First-principles data

DFT-r2SCAN run on Ti6In2N (P4/mmm) finished: ΔE_f = -0.62 eV atom⁻¹
DFT-HSE06 run on ordered Sn₀.₄Si₀.₄Ge₀.₂ (No. 160) finished: ΔE_f = 0.13 eV atom⁻¹